## a-Si$_3$N$_4$ slab terminated by NH$_2$ (4.3 nm⁻²) and NH (4.3 nm⁻²), reaction [C5H7O2]* + MoCp2H2 → H* + [C5H7O2]MoH(C5H5)2 (MoCp2H2 = bis(cyclopentadienyl)dihydridomolybdenum) at a full inhibitor layer of acetylacetone (enol) (bound by Hacac + NH2* → C5H7O2* + NH3; 3.4 per nm²), less one molecule per cell,, 1.16 nm² surface unit cell
r²SCAN+rVV10 results
remark: not checked against measurements; its edge-sharing tetrahedra may be unusually reactive; one patch of a glass that a learned potential made; the slab has a lower form
ΔE$_{rxn}$ (separated reactants → adsorbed products): 0.13 eV